DFT results

At the ωB97M-V/SMD//B3LYP-D4 level, In–N bond cleavage in InCl2(H2O)-NH2 (a cluster model of InN) by HCl in aqueous solution (3 additional explicit water molecules, 1 M preassociated etchant, incoming ligand binds to the metal first) (remark: this method missed its lab check; the metal has fewer neighbors than in many solids, so may react far more easily than its film; the metal may hold too few waters; ωB97M-V's barriers on metals are below measured ones) shows a Gibbs energy of activation at 25 °C taken as the largest increase from the reactants or any preceding minimum of 49.4 kJ mol⁻¹ and a log10 of the reaction rate per bond in 1/s from the Eyring equation at 25 °C with the preassociated etchant complex at 1 M of 4.1. According to ωB97M-V/C-PCM//B3LYP-D4, Si–O bond cleavage in Si(OH)3-OSiH3 (a cluster model of SiO2) by HF2⁻ in aqueous solution (with 3 extra explicit water molecules and 1 M etchant, via an associative route) (remark: this method missed its lab check) has a Gibbs energy of activation at 25 °C taken as the largest increase from the reactants or any preceding minimum of 46.0 kJ mol⁻¹ and a common logarithm of the transition-state theory (TST) rate per bond per second in 1 molar etchant at 25 °C of 4.7. At the DLPNO-CCSD(T)/CBS//B3LYP-D4 plus ωB97M-V/SMD solvation level, the Si–N scission of a water-solvated silicon nitride cluster (Si(NH2)3-NH2) by HF in combination with the H3O⁺ cation (3 additional explicit water molecules, 1 M preassociated etchant, associative pathway) (remark: this method missed its lab check; ωB97M-V's Si-N barriers are far below those from measured etch rates) shows a Gibbs energy of activation at 25 °C taken as the largest increase from the reactants or any preceding minimum of 30.3 kJ mol⁻¹ and a log10 of the reaction rate per bond in 1/s from the Eyring equation at 25 °C with the preassociated etchant complex at 1 M of 7.5. At the PBE0-D3(BJ)/SMD//B3LYP-D4 level, H3PO4-assisted hydrolysis of the Si–N bond in the silicon nitride cluster model Si(NH2)F2-NHSiH3 in aqueous solution (with 3 extra explicit water molecules and 1 M etchant, via an associative route) (remark: this method missed its lab check; probably overstates the barrier, as another protonated group would leave first; ωB97M-V's Si-N barriers are far below those from measured etch rates) shows a Gibbs energy of activation at 25 °C taken as the largest increase from the reactants or any preceding minimum of 60.3 kJ mol⁻¹ and a common logarithm of the transition-state theory (TST) rate per bond per second in 1 molar etchant at 25 °C of 2.2. According to ωB97M-V/SMD//B3LYP-D4, Si–Cl bond cleavage in SiCl2(OH)-Cl by F⁻ in aqueous solution (plus 3 explicit H2O, etchant conc. 1 M, proceeding associatively on a path other than the lowest found) (remark: this method missed its lab check) has a Gibbs energy of activation at 25 °C taken as the largest increase from the reactants or any preceding minimum of 45.2 kJ mol⁻¹. According to LC-ωPBE-D3(BJ)/SMD//B3LYP-D4, the aqueous wet-etch step in which HF breaks the Si-Br bond of Si(SiH3)3-Br (a cluster model for silicon previously etched with a halogen) (with 3 extra explicit water molecules and 1 M etchant, via an associative route) (remark: this method missed its lab check; rough, as its top isn't a saddle) has a Gibbs energy of activation at 25 °C taken as the largest increase from the reactants or any preceding minimum of 46.5 kJ mol⁻¹ and a common logarithm of the transition-state theory (TST) rate per bond per second in 1 molar etchant at 25 °C of 4.6. At the r2SCAN-D4/SMD//B3LYP-D4 level, W–O bond cleavage in WO2(OH)-OWO2OH (a cluster model of WO3) by OH⁻ in aqueous solution (4 extra explicit H2O, [etchant] = 1 M, hydrolysis pathway) (remark: this method missed its lab check; the metal has fewer neighbors than in many solids, so may react far more easily than its film; the metal may hold too few waters; ωB97M-V's barriers on metals are below measured ones; forms with a further bridge, which can be much lower, were left out) shows a Gibbs energy of activation at 25 °C taken as the largest increase from the reactants or any preceding minimum of 40.7 kJ mol⁻¹ and a common logarithm of the transition-state theory (TST) rate per bond per second in 1 molar etchant at 25 °C of 5.7. At the r2SCAN-D4/SMD//B3LYP-D4 level, the hydrolytic cleavage in water of the germanium–hydrogen bond of germanium modeled as a GeH(GeH3)2–H cluster (6 additional explicit water molecules, pure water, direct pathway without an adduct) (remark: this method missed its lab check; ωB97M-V's barriers for Ge and SiGe are far above those from measured etch rates) shows a Gibbs energy of activation at 25 °C taken as the largest increase from the reactants or any preceding minimum of 176.1 kJ mol⁻¹ and a log10 of the Eyring rate constant per bond (s⁻¹) in pure water at 25 °C of -18.1. At the ωB97M-V/C-PCM//B3LYP-D4 level, the aqueous cleavage of the Si-Br bond of Si(SiH3)3-Br (a cluster model of silicon after a halogen's etch) by water (helped by HF) (3 further explicit waters, etchant at 1 mol/L, an alternative to the lowest path found, direct path with no adduct) (remark: this method missed its lab check) shows a Gibbs energy of activation at 25 °C taken as the largest increase from the reactants or any preceding minimum of 50.5 kJ mol⁻¹. According to PBE0-D3(BJ)/SMD//B3LYP-D4, the aqueous cleavage of the Si-O bond of Si(OH)3-OSiH3 (a cluster model of SiO2) by water (helped by H2PO4⁻) (3 further explicit waters, etchant at 1 mol/L, associative path) (remark: this method missed its lab check) has a Gibbs energy of activation at 25 °C taken as the largest increase from the reactants or any preceding minimum of 54.5 kJ mol⁻¹ and a common logarithm of the transition-state theory (TST) rate per bond per second in 1 molar etchant at 25 °C of 3.2. At the r2SCAN-D4/SMD//B3LYP-D4 level, Ge-O bond cleavage in GeH3-OH by HCl in aqueous solution (3 additional explicit water molecules, 1 M preassociated etchant, associative pathway) (remark: this method missed its lab check) shows a Gibbs energy of activation at 25 °C taken as the largest increase from the reactants or any preceding minimum of 24.8 kJ mol⁻¹ and a log10 of the reaction rate per bond in 1/s from the Eyring equation at 25 °C with the preassociated etchant complex at 1 M of 8.4. According to ωB97M-V/SMD//B3LYP-D4, the oxidation of the Ge–Si linkage in the SiGe model compound Ge(GeH3)2(OH)–SiH3 with AcOOH in H2O (1 M etchant, +3 explicit H2O, multi-step oxidation) (remark: this method missed its lab check; the vibrations don't confirm a saddle; ωB97M-V's barriers for Ge and SiGe are far above those from measured etch rates) has a Gibbs energy of activation at 25 °C taken as the largest increase from the reactants or any preceding minimum of 72.3 kJ mol⁻¹, a common logarithm of the transition-state theory (TST) rate per bond per second in 1 molar etchant at 25 °C of 0.1 and a base-10 logarithm of the second-order rate constant per bond in L/(mol·s) from the Eyring equation at 25 °C and infinite dilution of 0.1. According to PBE0-D3(BJ)/SMD//B3LYP-D4, the cleavage of the Si–C bond in SiF3-CH2SiH3 (model cluster for SiC or SiCO) by aqueous F⁻ (plus 3 explicit H2O, etchant conc. 1 M, proceeding associatively on a path other than the lowest found) (remark: this method missed its lab check; rough, as a constrained structure stands in for a saddle) has a Gibbs energy of activation at 25 °C taken as the largest increase from the reactants or any preceding minimum of 121.0 kJ mol⁻¹. According to LC-ωPBE-D3(BJ)/SMD//B3LYP-D4, the Si-O bond-breaking reaction between H2O and Si(OCH2CH3)3-OCH2CH3 in liquid water (microsolvated by 3 additional waters, in pure water, associative channel) (remark: this method missed its lab check) has a Gibbs energy of activation at 25 °C taken as the largest increase from the reactants or any preceding minimum of 103.1 kJ mol⁻¹ and a log10 of the Eyring rate constant per bond (s⁻¹) in pure water at 25 °C of -5.3. At the LC-ωPBE-D3(BJ)/SMD//B3LYP-D4 level, Si–Ge bond cleavage in SiH2(GeH3)-GeH3 (a cluster model of SiGe) by HCl in aqueous solution (with 3 extra waters treated explicitly, 1 mol L⁻¹ preassembled etchant, direct pathway involving no adduct) (remark: this method missed its lab check; rough, as its top isn't a saddle; ωB97M-V's barriers for Ge and SiGe are far above those from measured etch rates) shows a Gibbs energy of activation at 25 °C taken as the largest increase from the reactants or any preceding minimum of 123.1 kJ mol⁻¹ and a log10 of the reaction rate per bond in 1/s from the Eyring equation at 25 °C with the preassociated etchant complex at 1 M of -8.8. According to LC-ωPBE-D3(BJ)/SMD//B3LYP-D4, the aqueous cleavage of the Ge-Si bond of GeH(OH)2-SiH3 (a cluster model of SiGe) by F⁻ (3 further explicit waters, etchant at 1 mol/L, an alternative to the lowest path found, direct path with no adduct) (remark: this method missed its lab check; ωB97M-V's barriers for Ge and SiGe are far above those from measured etch rates) has a Gibbs energy of activation at 25 °C taken as the largest increase from the reactants or any preceding minimum of 154.0 kJ mol⁻¹.